Computed values

(100)-oriented HgZnSeTe surface (Pmn2₁, no. 31), thickness t = 4.3 Å
functional: r²SCAN
ionization potential (IP): 5.66 eV

(100)-oriented YSc₂N₃ surface (Pmmn, no. 59), thickness t = 4.9 Å
functional: HSE06
calculated band gap: 0.17 eV

MgHf₄S₈ (C2/m, no. 12), P_{S} center (site 2 of 3), substitution level 1/16
functional: r²SCAN
electronic density of states near the Fermi level (within about 0.4 eV): 0.313 states/eV per atom

Ti6N (P-31m), neutral Ti interstitial, 28-atom cell, N-rich
functional: r²SCAN
formation energy: 3.56 eV

La2Cu3ZnSn4 (P-4m2)
functional: MS2
atomic volume: 21.2 Å³/atom

(110)-oriented Sc₂RuNi surface (P4/mmm, no. 123), thickness t = 9.0 Å
functional: r²SCAN
surface formation energy: 1.93 J/m^2

Zr₃TiO (Pm3̄m, no. 221), neutral V_{Ti} center, vs. pure elements, 35 atoms/cell
functional: HSE06
remark: doubtful: it includes the strain energy of another functional's geometry
formation energy: 2.66 eV

Sc₂Cu₄Ga₃Al (P4̄m2, no. 115), Zn_{Cu} center (site 1 of 3), substitution level 1/16
functional: HSE06
substitution energy: -0.13 eV

MoIr3Al2 (P4/mmm), (110) surface, 6.1 Å film
functional: r²SCAN
mean nearest-neighbor separation: 2.554 Å
film thickness t from the outermost nuclear positions: 4.472 Å
minimum distance between any two atoms: 2.487 Å

Pd₅PtSn₈ (P2/m, no. 10)
functional: r²SCAN
electronic density of states near the Fermi level (within about 0.4 eV): 0.332 states/eV per atom

(010)-oriented Y₂Cr₂C₃ surface (C2/m, no. 12), thickness t = 8.4 Å
functional: MACE-MPA-0 (machine-learned potential)
surface formation energy: 1.97 J/m^2

HfNb2Si2 (P4/mbm)
functional: vdW-DF-C09
remark: doubtful: it includes the strain energy of another functional's geometry
formation enthalpy: -0.78 eV atom⁻¹

La2YPt2 (P4/mbm), neutral La interstitial, 30-atom cell, from the pure elements
functional: r²SCAN
formation energy: 3.10 eV

PbBi₃Fe₃TiO₁₂ (P1, no. 1), neutral V_{Bi} center (site 2 of 3), 40-atom supercell
functional: HSE06
remark: not the ground state
calculated largest eigenvalue gap in the neighborhood of the Fermi level: 0.804 eV
calculated HOMO-LUMO gap: 0.804 eV
cell spin magnetic moment: 27 μB
largest on-site spin moment: 3.944 μB

(001)-oriented BaPdSn surface (P2₁3, no. 198), thickness t = 7.1 Å
functional: HSE06
calculated band gap: 0.00 eV

Ta₂WMo₃N₄ (P4mm, no. 99)
functional: MACE-MPA-0 (machine-learned potential)
C44: 56.17 GPa
VRH Poisson's ratio: 0.367
polycrystalline longitudinal elastic wave velocity v_l: 5.852 km/s
transverse elastic wave velocity in the polycrystal: 2.682 km/s
Θ_D (elastic): 396.4 K

Ag₂GeSSe₂ (Cmc2₁, no. 36)
functional: PET-OMat-S (machine-learned potential)
Hill-averaged shear modulus G_H: 12.80 GPa
Young's modulus (Voigt–Reuss–Hill average): 35.03 GPa
VRH Poisson's ratio: 0.368
polycrystalline longitudinal elastic wave velocity v_l: 3.414 km/s
transverse elastic wave velocity in the polycrystal: 1.560 km/s
Θ_D (elastic): 178.6 K

(101̄1)-oriented Y₂Se₃ surface (R3̄c, no. 167), thickness t = 8.8 Å
functional: r²SCAN
surface formation energy: 0.33 J/m^2

(001)-oriented NaMoF₆ surface (Fm3̄m, no. 225), thickness t = 8.4 Å
functional: PBEsol
EA: 5.30 eV

Zr4TiIn3 (I4/mmm)
functional: PET-OMAD-S (machine-learned potential)
bulk modulus B_0: 96 GPa

(112̄0)-oriented Ga₄BP₅ surface (R3m, no. 160), thickness t = 5.6 Å
functional: HSE06
ionization potential (IP): 5.35 eV

Li₂ZnGeS₄ (C2, no. 5)
functional: HSE06
strong-absorption onset (α = 10 μm⁻¹): 4.303 eV
reflectance at 589 nm: 15.79 %
n(589 nm): 2.319
extinction coefficient at 589 nm: 0.000
n(193 nm): 2.969
extinction coefficient at 193 nm: 1.244

YAu4 (C2/m), Ag substituting for Au, 1 in 24
functional: PBEsol
electronic density of states near the Fermi level (within about 0.4 eV): 0.275 states/eV per atom

BaAgSn (P4/nmm), (100) surface, 4.9 Å film
functional: PBEsol
surface formation energy: 0.62 J/m^2

SiO₂ (C2/m, no. 12)
functional: SevenNet-0 (machine-learned potential)
Hill-averaged shear modulus G_H: 130.3 GPa
Young's modulus (Voigt–Reuss–Hill average): 327.0 GPa
VRH Poisson's ratio: 0.255
polycrystalline longitudinal elastic wave velocity v_l: 10.07 km/s
transverse elastic wave velocity in the polycrystal: 5.779 km/s
Θ_D (elastic): 935.6 K
expt.: SiO2 (amorphous): transverse speed of sound = 3765 m/s, or 3.765 km/s (293 K, fused quartz); SiO2 (amorphous, fused quartz): shear modulus = 31.2 GPa (298 K), longitudinal speed of sound = 5.94 km/s (298 K, Brillouin scattering); SiO2 (amorphous, fused silica): Young's modulus = 72 GPa (fibre); SiO2 (amorphous, vitreous): Poisson's ratio = 0.17 (298 K); SiO2 (quartz, P3121): Debye temperature = 570 K (298 K, from elastic constants, from room-temperature elastic constants)

Li₂UF₈ (I4/mmm, no. 139)
functional: HISS
calculated band gap: 5.73 eV

Fe₃PtNi₄ (Pmmm, no. 47), neutral V_{Fe} center (site 3 of 3), vs. pure elements, 32 atoms/cell
functional: PBEsol
formation energy: 1.79 eV

Pb2SeTe (P4/nmm), (101) surface, 8.4 Å film
functional: PET-OMat-S (machine-learned potential)
surface formation energy: 0.24 J/m^2

(100)-oriented In₆PSb₅ surface (C2, no. 5), thickness t = 20.4 Å
functional: HSE06
remark: doubtful: it includes the strain energy of another functional's geometry
surface formation energy: 0.41 J/m^2

cubic perovskite SrFeO₃ (Pm3̄m, no. 221), Nb_{Sr} center, substitution level 1/8
functional: PBEsol+DMFT
largest persistent d-electron local moment in the paramagnet: 4.188 μB
maximum instantaneous local moment of a d shell: 4.290 μB

Hf₆CN₂ (P3̄1m, no. 162), neutral Cᵢ center, 27-atom supercell
functional: HSE06
electronic density of states near the Fermi level (within about 0.4 eV): 0.407 states/eV per atom

Mg2PdSn2 (I41/amd), (001) surface, 14.7 Å film
functional: HISS
calculated band gap: 0.00 eV